Simulation summary

[r²SCAN] tetragonal Ta₂BeB₂ (No. 127): √⟨v_F²⟩ = 5.32 10⁵ m/s, ħω_p,a = 5.25 eV, b-axis plasma frequency = 5.25 eV, ħω_p,c = 4.63 eV
[GGA-PBEsol] tetragonal ScHfZnGa₃Al₁₀ (No. 99): shear modulus G = 47 GPa, Young's modulus = 121 GPa
[r²SCAN] tetragonal Tl₂In₃Ga₃Te₁₄ (No. 82): density = 6.04 g/cm³, formation energy ΔEcp relative to the most competing phases = 23 meV per atom, cohesive energy = 2.70 eV per atom
[HSE06] rhombohedral K₂MgNb₄O₈ (No. 166): computed bandgap energy = 2.1 eV